Computed values

monoclinic O17Pb12 (space group P2/m, #10) by DFT (PBEsol) -> ρ 9.10 g/cm^3, ΔE vs. competing phases 8 meV atom⁻¹
orthorhombic NZr4 (space group Cmce, #64), H_i by r2SCAN meta-GGA -> binding energy of a single interstitial H atom 0.89 eV, ΔV_rel(H_i) 2.4 Å3, M_tot(host cell + one H atom) − M_tot(host cell) 0.00 μB
triclinic Al3Ba4FN2O17SiSr4Y4 (space group P1, #1) by HSE06 hybrid DFT -> theoretical smallest valence-to-conduction band separation at the same k-point 4.24 eV, theoretical SOC-corrected band gap 4.24 eV
cubic Ba8Hf3O24ScTa4 (space group Pm-3m, #221) by r2SCAN meta-GGA -> ρ 8.21 g/cm^3, ΔE vs. competing phases 25 meV atom⁻¹, cohesive energy 6.90 eV/atom, DOS(EF) 0.21 per eV per atom
tetragonal O8SnZr3 (space group P-4m2, #115) by r2SCAN meta-GGA -> formation energy per atom -3.21 eV/atom
rhombohedral Ca2Co3O8 (space group R-3m, #166) by r²SCAN+U -> formation energy per atom -1.72 eV/atom
monoclinic InLiS5Zn3(211) surface (space group C2, #5) by r²SCAN+rVV10 -> E_surf 0.69 J m-2
tetragonal BeGe4Sb2Ti3(001) surface (space group P4/nmm, #129), slab: large by learned potential, on a structure that it relaxed and DFT didn't -> E_ads(O) from an ML potential on its own relaxed geometry without DFT relaxation 0.18 eV, E_ads(F) from an ML potential on its own relaxed geometry without DFT relaxation -0.10 eV, E_ads(O) − E_ads(F) from an MLIP (MLIP-relaxed structure, no DFT relaxation) 0.28 eV
Ti2SiO5 (space group I41/amd) by r²SCAN+U -> ρ 3.60 g/cm^3, ΔE vs. competing phases -15 meV atom⁻¹
hexagonal AsRhZr (space group P6_3mc, #186) by r2SCAN meta-GGA -> formation energy per atom -1.11 eV/atom
Ag2HgSnSe3S (space group Cm) by HSE06 with spin-orbit coupling -> HSE06 direct–fundamental gap difference including SOC 0.00 eV, HSE06 band gap reduction due to spin-orbit coupling 0.06 eV
orthorhombic Ba2LaO3 (space group Immm, #71) by r2SCAN meta-GGA -> K0 88 GPa
scheelite CaO4W(001) surface by r2SCAN meta-GGA -> VBM depth below vacuum 7.87 eV
orthorhombic FeNiP6(001) surface (space group Pna2_1, #33), no spin by r2SCAN meta-GGA (remark: may be polar) -> E_surf 1.03 J m-2
rhombohedral Au14In3LiZn10 (space group R3, #146) by r2SCAN meta-GGA -> G-modulus 22 GPa, modulus of elasticity in tension 60 GPa
sillenite Bi12O20Si by r2SCAN meta-GGA -> formation energy per atom -1.47 eV/atom
hexagonal CoP2Ru(11-23) surface (space group P6_3/mmc, #194), no spin by r2SCAN meta-GGA -> E_surf 1.12 J m-2
Hf5TaPd8 (space group P4/mmm) by r2SCAN meta-GGA -> volume per atom 17.3 A^3/atom
LiScNiSn (space group F-43m), elements: metals by r2SCAN meta-GGA -> lowest antisite pair formation energy 1.60 eV
triclinic Ge2Mn13 (space group P-1, #2) by r2SCAN meta-GGA -> K0 80 GPa
tetragonal AlTaZn2 (space group P4/mmm, #123) by r2SCAN meta-GGA -> volume per atom 14.9 A^3/atom
trigonal B13C3N12 (space group P-3m1, #164) by HSE06 hybrid DFT -> theoretical energy band gap 1.60 eV
orthorhombic AsInO4 (space group Pnma, #62) by an optimally tuned hybrid with spin-orbit coupling -> theoretical energy band gap 5.20 eV
monoclinic BiSSbSe2 (space group C2/m, #12) by r²SCAN+D4 -> volume per atom 28.2 A^3/atom